Computed values

the reactant complex of the gas-phase ligand exchange HfH3F + BH3 → HfH4 + BH2F, singlet by ωB97X-D3(BJ) → entropy at 298 K and 1 bar relative to the separated reactants -141.0 J/(mol K), Hf-B distance (additional bond between the two reactants) 2.29 Å, Hf-B Mayer bond order (additional bond between the two reactants) 0.52, Hf-H distance (additional bond between the two reactants) 2.12 Å, Hf-H Mayer bond order (additional bond between the two reactants) 0.29, H-B distance (additional bond between the two reactants) 1.25 Å
gaseous Ta(NH2)4F by ωB97X-D3(BJ) → dipole moment 2.87 D
a-InGaZnO (In:Ga:Zn = 1:3:2), H atom (neighbours Zn at 1.64 Å (which has 3 O), Zn at 1.71 Å (2 O); nearest O at 2.62 and 2.63 Å) at an O vacancy with one H 2.1 Å away (charge -1; as H on metal; the missing O was bonded to 1 In, 1 Ga and 1 Zn; the metals nearest to the vacant site are Zn at 1.5 Å, Ga at 1.6 Å, In at 2.4 Å, Ga at 3.1 Å and Zn at 3.3 Å) by DFT (r2SCAN) (remark: such values missed their lab check, which had only other elements; a learned potential made the glass; the structure isn't a minimum in HSE06; metals trap two of the electrons, and in HSE06 such forms are almost never as stable as charge +1) → quadrupole coupling C_Q of ²H 0.088 MHz, field-gradient asymmetry η 0.06
•N≡Si2Ga dangling bond with an added H, near the interface of Si$_{3}$N$_{4}$ on polar-face Al$_{0.25}$Ga$_{0.75}$N, Al$_{0.25}$Ga$_{0.75}$N(0001) metal face/a-Si$_{3}$N$_{4}$ interface 1, 1.3 Å into the Si$_{3}$N$_{4}$ by hybrid DFT (HSE06) (remark: one site in one model; a lower structure may be missing; not checked against measurements) → binding energy (positive if bound) relative to interstitial H 5.7 Å into the amorphous Si3N4 (Fermi level at mid-gap of Al0.25Ga0.75N) 1.36 eV
InGaZnO$_{4}$:V (R3m, 11.1% substitution on the Zn site, [V] = 1.4×10²¹ cm⁻³), crystal with separate Ga and Zn layers, neutral dopants in a periodic supercell, undoped r2SCAN lattice parameters, without SOC by TASK on r2SCAN geometries (remark: not checked against measurements) → shift of the valence band edge on doping (aligned at the host's cores) -0.194 eV, spectral weight kept by the valence band edge 70 %, share of the valence band edge on V 0.7 %, spin splitting of the valence band edge (minority minus majority) 0.010 eV, shift of the conduction band edge on doping (aligned at the host's cores) -0.031 eV, spectral weight kept by the conduction band edge 99 %
Ag at the coincidence interface of Ru(0001) with bcc Ta(110), one solute atom per 0.76 nm², matched at 6:5 surface cells, rotated by 19.5°, Ta strained by 0.2% and -1.8% by DFT (r2SCAN) (remark: this method missed its lab check; an idealized interface, with no sites tried inside the Ta; the conductor would break within itself first) → Rice-Wang change in the work of separation per solute atom (negative if embrittling) (solute on the Ru fracture surface) -1.26 eV, change in the work of separation per area (solute on the Ru fracture surface) -0.27 J/m²
SiMe2(NMe2)2 adsorbed on hydroxylated monoclinic HfO2(001), with 7.6 bridging OH per nm², 0.95 intact molecules per nm² by r2SCAN+rVV10 → shortest hydrogen bond (O-H···N, from the surface's H to the acceptor) 1.70 Å, largest change in Si-N bond length on adsorption 0.052 Å, largest change in C-N bond length on adsorption 0.019 Å
rutile SnO2 (space group P42/mnm), Cu on Sn's site, net spin 3 μB at charge 0 and 2 μB at charge -1 by hybrid DFT (HSE06) (remark: the spin is unsure) → mass-weighted displacement ΔQ between the charge states (0/-1) 2.65 amu^½ Å, largest displacement of an atom between the charge states (0/-1) 0.14 Å
gaseous PO, name: phosphorus monoxide by binary-encounter-Bethe (BEB) theory on G0W0 levels//ωB97X-D3(BJ) (remark: not checked against measurements) → total electron-impact ionization cross section at 10 eV 0.149 Å², total electron-impact ionization cross section at 12 eV 0.346 Å², total electron-impact ionization cross section at 15 eV 0.762 Å², total electron-impact ionization cross section at 20 eV 1.81 Å², total electron-impact ionization cross section at 30 eV 3.30 Å², total electron-impact ionization cross section at 50 eV 4.53 Å²
NH$_{2}$/H-terminated AlN(10$\bar{1}$0) (one NH$_{2}$ on each surface Al, one H on each surface N), band of the Al-N stretch of NH2 bonded to Al (mixed with the motion of the slab's own bonds; the lower in wavenumber of 2 such; 5 modes per cell) at the reacting site before the step N-H* + HfCl4 → N-HfCl3* + HCl, simulation cell of 0.9 nm² by HSE06-D3(BJ) → harmonic wavenumber (intensity-weighted mean) 717 cm-1
am-SiO$_{2}$ with a surface OH concentration of 4.1 per nm², N atom (in C6H18N3Sn; bonded to 2 C and Sn; one of 3 alike) of the adsorbed product of the step O-H* + Sn(NMe2)4 → O-Sn(NMe2)3* + HNMe2, coverage = 0.69/nm2 by r2SCAN on r2SCAN+rVV10 geometries (remark: one small patch, and a learned potential made the glass; the surface is metastable, as it has a lower form; the product may have lower forms) → Bader charge of N (ground state) -1.28 e, Bader charge of N (with the core hole, counting its charge) -1.18 e, adsorbate's gain of Bader electrons with the core hole (which overstates the charge transfer) 0.09, range of the initial-state N 1s shifts over the like atoms (highest less lowest) 0.39 eV
cobalt (Co) (space group No. 194), F in an interstitial position (F$_{i}$), FM, lowest-energy site, F coordinated by 6 Co, relative to F$_{2}$ gas by RPBE (remark: not checked against measurements) → solution energy (without zero-point energy) 1.64 eV, solution energy (with zero-point energy) 1.67 eV
the transition state of the gas-phase ligand exchange SnH2(CH3)2 + AlH3 → SnH3(CH3) + AlH2(CH3), singlet path by ωB97X-D3(BJ) → magnitude of the imaginary frequency 271 cm-1, Sn-Al distance (additional bond between the two reactants) 2.84 Å, Sn-Al Mayer bond order (additional bond between the two reactants) 0.27, total Hirshfeld charge on the first reactant's atoms 0.16 e
single Ag atom adsorbed at the B step edge (triangular microfacet) of Pd(111) by DFT (PBEsol) (remark: the program warned about an electronic state) → distance to the nearest Pd atom (at the step's foot) 2.68 Å, Bader charge (at the step's foot) 0.14 e, magnitude of its Hirshfeld spin moment (at the step's foot) 0.00 μB
monoclinic zirconium dioxide (space group No. 14), Mg–Ge complex (Mg$_{Zr}$–Ge$_{Zr}$), charge -1, spin 1/2, about C1 symmetry, nucleus: Zr with 7 O at 2.04 to 2.29 Å, 6.69 Å from the atom with the most spin by hybrid DFT (HSE06) (remark: this charge is never the stable one; the isotropic part is numerically unsure by about 3 MHz; the isotropic part lacks core polarization) → principal ⁹¹Zr hyperfine value (smallest in size) -0.84 MHz, principal ⁹¹Zr hyperfine value (middle in size) -0.85 MHz, principal ⁹¹Zr hyperfine value (largest in size) -1.52 MHz
gas-phase dissociative ionization e⁻ + MgH(NEt2) → MgH⁺ + NEt2 + 2 e⁻ by CCSD(T)//ωB97X-D3(BJ) (remark: not checked against measurements) → thermochemical threshold energy at 0 K 10.09 eV
dissociation of adsorbed Ti(CH$_{3}$)Cl into Ti(CH$_{3}$)* and Cl* on Al-terminated Al$_{3}$Ti(110) bearing 5.7 Al(CH$_{3}$) per nm², A = 1.4 nm² by optB88-vdW//rev-vdW-DF2 (remark: the same calculation in rev-vdW-DF2 missed its lab check on clean surfaces' barriers; an adsorbed state may be short-lived; the layer has a lower arrangement that the search missed; the barrier may be too high, as the path starts above the reactants' lowest state; the layer rearranges into a higher form than its reference, and a lower one may exist; the search may have missed a lower arrangement of the layer) → reverse activation barrier from the separately adsorbed products 0.68 eV
amorphous Al$_{2}$O$_{3}$ surface model (OH coverage = 7.2 nm⁻²), band of the bend of OH bonded to two Al (the 2nd highest in wavenumber of 3 such; one mode per cell) at the reacting site before the step O-H* + HfCl4 → O-HfCl3* + HCl, simulation cell of 1.1 nm² by rev-vdW-DF2 (remark: such values missed their lab check in r2SCAN+rVV10; one small patch, and a learned potential made the glass; other bonds also changed, which the equation doesn't show) → harmonic wavenumber 950 cm-1
gas-phase insertion MoH2(EtCp)2 + SiH2 → MoH(EtCp)2(SiH3) by PW6B95-D3(BJ)//ωB97X-D3(BJ) (remark: the same calculation in ωB97M-V missed its lab check on transition metals' reaction enthalpies) → reaction enthalpy at 298 K -283.5 kJ/mol
second transition state in the aqueous cleavage of the Si-O bond of Si(CH3)2-O in the ring Si(CH3)2O(SiH2O)3 (a cluster model of a low-k organosilicate) by HF2⁻, 3 further explicit waters, etchant at 1 mol/L, associative path; at this point: Si-O breaks and H transfer by ωB97M-V/SMD//B3LYP-D4 → Si-O Wiberg bond order (bond to the leaving group) 0.27, intrinsic atomic orbital charge on the central Si 1.69 e, intrinsic atomic orbital charge on the leaving O -0.95 e
magnesium-doped AlAs (F-43m) with a dopant concentration of 6.8×10²⁰ atoms/cm³ (3.12% of the aluminum replaced), periodically repeated neutral dopants, lattice constants fixed at the undoped r2SCAN values, no SOC by HSE06 on r2SCAN geometries (remark: this method missed its lab check) → optical effective mass of the holes 0.551 m_e, unscreened plasma energy 1.31 eV
wurtzite GaN (space group P63mc), B on Ga's site next to Cd on Ga's site, charge 0, spin 1/2, about C1 symmetry, nucleus: Ga with 4 N at 1.93 to 2.00 Å, 4.39 Å from the atom with the most spin by hybrid DFT (HSE06) (remark: the isotropic part lacks core polarization) → isotropic ⁶⁹Ga hyperfine coupling a 5.95 MHz, axial ⁶⁹Ga hyperfine coupling b (A∥ = a + 2b) 6.98 MHz
β-Si3N4(10-10) with 4.5 NH2 and 4.5 NH per nm², band of the antisymmetric N-H stretch of hydrogen-bonded NH2 bonded to Si (6 modes per cell) at the reacting site before the step N-H* + HfCl4 → N-HfCl3* + HCl, 1.3 nm² cell by rev-vdW-DF2 (remark: not checked against measurements) → infrared intensity (per cell, field normal to the surface) 0.3 km/mol
OH⁻ attack on the Ge-Ge bond of GeH-Ge in water, at a corner site of a ten-atom Ge cluster capped with H that models a Ge(111) surface, direct reaction in 1 M etchant without forming an adduct, 3 extra explicit solvent waters by PBE0-D3(BJ)/SMD//B3LYP-D4 (remark: this method missed its lab check; no saddle was found, so a constrained structure stands in for it) → Gibbs energy of the first transition state relative to the separated reactants (Ge-O forms and Ge-Ge breaks, 25 °C) 97.8 kJ/mol
conversion of adsorbed Co(CH$_{2}$CHCH$_{2}$)(CO)$_{3}$ and adsorbed hydrogen into adsorbed Co(CO)$_{3}$ and adsorbed CH$_{3}$CHCH$_{2}$ on Co/Si-terminated CoSi$_{2}$(110) by harmonic transition-state theory on optB88-vdW//rev-vdW-DF2 (remark: the same calculation in rev-vdW-DF2 missed its lab check on barriers; an adsorbed state has a lower form, perhaps behind a barrier; the path may rise further; only an estimate, as no saddle converged) → log10 of the forward rate constant in s⁻¹ (200 °C, per site at unit coverages) 8.7, log10 of the forward rate constant in s⁻¹ (300 °C, per site at unit coverages) 9.2, log10 of the forward rate constant in s⁻¹ (400 °C, per site at unit coverages) 9.6
dissociation of adsorbed SiH$_{2}$I$_{2}$ into SiHI$_{2}$* and H* on Si-terminated Mo$_{3}$Si(110) bearing 3.7 N(CH$_{3}$)$_{2}$ per nm², A = 1.35 nm² by rev-vdW-DF2 (remark: this method missed its lab check on clean surfaces' barriers; the layer rearranges into a higher form than its reference, and a lower one may exist; the search may have missed a lower arrangement of the layer) → activation barrier from the adsorbed reactant 0.27 eV, reverse activation barrier from the separately adsorbed products 0.32 eV, energy of the transition state less that on the clean surface, both relative to the gas 0.73 eV
4H-SiC(0001), with one H on each top Si atom, band of the rock of CH3 bonded to N (mixed with the antisymmetric deformation of CH3 bonded to N; the highest in wavenumber of 3 such; 3 modes per cell) at the reacting site after the step Si-H* + Hf(NMe2)4 → Si-Hf(NMe2)3* + HNMe2, 1.0 nm² cell by DFT (PBEsol) (remark: the product may have lower forms) → harmonic wavenumber (intensity-weighted mean) 1231 cm-1
rutile magnesium fluoride, W in an interstitial position (W$_{i}$) by DD-RSH-CAM (remark: a lower state may be missing; spin-orbit coupling matters here, and is left out; less sure for a partly filled d or f shell; the carriers may be the host's own; a charge may not be stable; the host's gap may be too wide; this method missed its lab check) → transition level above valence band (+5/+4) 4.57 eV, transition level below conduction band (+5/+4) 9.65 eV
H at the Σ13(510)[001] symmetric tilt GB in bcc W, interstitial impurity, 1.3 impurity atoms per nm² by DFT (r2SCAN) → shortest H-W distance 1.94 Å, Bader charge of the H solute -0.47 e, expansion normal to the boundary, relative to the clean one 0.02 Å
wet-etch step in which HCl in water breaks the Sc-N bond of the ScN cluster model ScF$_{2}$(H$_{2}$O)-NHSc(OH)$_{2}$(H$_{2}$O), 3 additional explicit water molecules, 1 M preassociated etchant, incoming ligand binds to the metal first by r2SCAN-D4/SMD//B3LYP-D4 (remark: this method missed its lab check; the change with temperature is unreliable; the metal has fewer neighbors than in many solids, so may react far more easily than its film; the metal may hold too few waters; ωB97M-V's barriers on metals are below measured ones; forms with a further bridge, which can be much lower, were left out) → log10 of the Eyring rate per bond in s⁻¹ (80 °C, 1 mol/L of preassociated etchant) 5.7
a-InGaZnO (In:Ga:Zn = 2:1:3), O atom (bonded to 2 In and 1 Ga at 1.92 to 2.11 Å), melt-quench model no. 7, without defects by HSE06 on r2SCAN geometries (remark: such values missed their lab check; a learned potential made the glass) → quadrupole coupling C_Q of ¹⁷O 6.33 MHz
H$_{2}$O$_{2}$ decomposition (H$_{2}$O$_{2}$* → 2 OH*) on Rh(111) predosed with 1.9 EtCp per nm², A = 1.57 nm² by rev-vdW-DF2 (remark: this method missed its lab check on clean surfaces' barriers; the clean surface's cell may differ in width; the clean surface's value is doubtful; the top lies below the separated reactants or products) → energy of the transition state less that on the clean surface, both relative to the gas -0.08 eV